DFT results

Within CCSD(T)//ωB97X-D3(BJ), the gas-phase dissociative electron attachment e⁻ + VF4 → VF3⁻ + F (remark: not checked against measurements; some of this molecule's thresholds have a large triples correction; a structure keeps a stray imaginary mode) is found to have a reaction threshold energy from thermochemistry at 0 K of 2.95 eV. the gas-phase dissociative electron attachment e⁻ + Te(iPr)F → TeF + iPr⁻ was studied in PBE0-D3(BJ)//ωB97X-D3(BJ) (remark: not checked against measurements), where its reaction threshold energy from thermochemistry at 0 K equals 2.52 eV. Within CCSD(T)//ωB97X-D3(BJ), the dissociative attachment of a free electron to CrO₂Br (gas phase, products CrOBr⁻ and O) (remark: not checked against measurements; a large triples correction; spin-contaminated) is found to have a reaction threshold energy from thermochemistry at 0 K of 2.89 eV. Within ωB97M-V//ωB97X-D3(BJ), the gas-phase dissociative electron attachment e⁻ + Mo(CO)4(PMe3) → Mo(CO)3(PMe3)⁻ + CO (remark: not checked against measurements) is found to have a reaction threshold energy from thermochemistry at 0 K of 0.68 eV. dissociative electron capture by Sn(CF₃) to form Sn + CF₃⁻ in the gas phase was studied in CCSD(T)//ωB97X-D3(BJ) (remark: not checked against measurements; an atom's spin-orbit lowering may be too small), where its reaction threshold energy from thermochemistry at 0 K equals 0.53 eV. dissociative electron capture by SnH to give Sn + H⁻ in the gas phase was studied in ωB97M-V//ωB97X-D3(BJ) (remark: not checked against measurements; an atom's spin-orbit lowering may be too small), where its reaction threshold energy from thermochemistry at 0 K equals 1.79 eV. Within PBE0-D3(BJ)//ωB97X-D3(BJ), the gas-phase dissociative ionization e⁻ + InMe2(CH2SiMe3) → InMe2⁺ + CH2SiMe3 + 2 e⁻ (remark: not checked against measurements) is found to have a reaction threshold energy from thermochemistry at 0 K of 8.47 eV. the gas-phase dissociative ionization e⁻ + W(OMe)4 → W(OMe)3 + OCH3⁺ (rearranged) + 2 e⁻ was studied in ωB97M-V//ωB97X-D3(BJ) (remark: not checked against measurements), where its reaction threshold energy from thermochemistry at 0 K equals 11.23 eV. Within r²SCAN-D4//ωB97X-D3(BJ), the gas-phase dissociative ionization e⁻ + SiH2(NEt2)2 → SiH2(NEt2) + NEt2⁺ (rearranged) + 2 e⁻ (remark: not checked against measurements) is found to have a reaction threshold energy from thermochemistry at 0 K of 8.81 eV. the gas-phase dissociative ionization e⁻ + Rh(C5Me5)(CO) → Rh(CO) + C5Me5⁺ + 2 e⁻ was studied in r²SCAN-D4//ωB97X-D3(BJ) (remark: not checked against measurements; a ground state's spin is unsure), where its reaction threshold energy from thermochemistry at 0 K equals 9.60 eV. Within PBE0-D3(BJ)//ωB97X-D3(BJ), the gas-phase ion-pair formation e⁻ + MoCp2H → MoCp2⁺ + H⁻ + e⁻ (remark: not checked against measurements) is found to have a reaction threshold energy from thermochemistry at 0 K of 7.80 eV. the gas-phase electron-impact dissociative ionization BBr + e⁻ → Br⁺ + B + 2e⁻ was studied in CCSD(T)//ωB97X-D3(BJ) (remark: not checked against measurements), where its reaction threshold energy from thermochemistry at 0 K equals 16.00 eV. Within CCSD(T)//ωB97X-D3(BJ), electron attachment to an isolated Sc(NH₂)₂ molecule with dissociation into neutral Sc(NH₂) and the NH₂⁻ anion (remark: not checked against measurements; spin-contaminated) is found to have a reaction threshold energy from thermochemistry at 0 K of 3.12 eV. the gas-phase dissociative electron attachment e⁻ + SiMeBr → SiBr⁻ + CH3 was studied in B2GP-PLYP-D3(BJ)//ωB97X-D3(BJ) (remark: not checked against measurements), where its reaction threshold energy from thermochemistry at 0 K equals 1.71 eV. Within B2GP-PLYP-D3(BJ)//ωB97X-D3(BJ), the gas-phase dissociative electron attachment e⁻ + InHMe → InH⁻ + CH3 (remark: not checked against measurements) is found to have a reaction threshold energy from thermochemistry at 0 K of 0.81 eV. Within r²SCAN-D4//ωB97X-D3(BJ), the gas-phase dissociative ionization e⁻ + BCl(OtBu) → B(OtBu)⁺ (as loosely held pieces) + Cl + 2 e⁻ (remark: not checked against measurements) is found to have a reaction threshold energy from thermochemistry at 0 K of 11.30 eV. the gas-phase dissociative electron attachment e⁻ + Cu(hfac) → Cu + hfac⁻ (hfac: hexafluoroacetylacetonato) was studied in B2GP-PLYP-D3(BJ)//ωB97X-D3(BJ) (remark: not checked against measurements), where its reaction threshold energy from thermochemistry at 0 K equals -0.23 eV. Within r²SCAN-D4//ωB97X-D3(BJ), NCO⁻ formation via the gas-phase ion-pair process In(NCO) + e → NCO⁻ + In⁺ + e (remark: not checked against measurements) is found to have a reaction threshold energy from thermochemistry at 0 K of 6.66 eV. Within CCSD(T)//ωB97X-D3(BJ), the gas-phase dissociative ionization e⁻ + AlHMe2 → AlMe2⁺ + H + 2 e⁻ (remark: not checked against measurements) is found to have a reaction threshold energy from thermochemistry at 0 K of 9.81 eV. Within PBE0-D3(BJ)//ωB97X-D3(BJ), the gas-phase dissociative electron attachment e⁻ + Zr(NEt2)4 → Zr(NEt2)3 + NEt2⁻ (remark: not checked against measurements) is found to have a reaction threshold energy from thermochemistry at 0 K of 3.06 eV. the gas-phase dissociative electron attachment e⁻ + SnMe3(OAc) → SnMe3 + OAc⁻ was studied in PBE0-D3(BJ)//ωB97X-D3(BJ) (remark: not checked against measurements), where its reaction threshold energy from thermochemistry at 0 K equals 0.91 eV. Within r²SCAN-D4//ωB97X-D3(BJ), the gas-phase ion-pair formation e⁻ + GaCl2 → GaCl⁺ + Cl⁻ + e⁻ (remark: not checked against measurements) is found to have a reaction threshold energy from thermochemistry at 0 K of 8.50 eV. Within ωB97M-V//ωB97X-D3(BJ), the gas-phase dissociative ionization e⁻ + RuH(CO)3 → RuH(CO)2⁺ + CO + 2 e⁻ (remark: not checked against measurements) is found to have a reaction threshold energy from thermochemistry at 0 K of 8.84 eV. the gas-phase ion-pair formation e⁻ + Al(OiPr)3 → Al(OiPr)2⁻ + OiPr⁺ (rearranged) + e⁻ was studied in B2GP-PLYP-D3(BJ)//ωB97X-D3(BJ) (remark: not checked against measurements), where its reaction threshold energy from thermochemistry at 0 K equals 9.17 eV.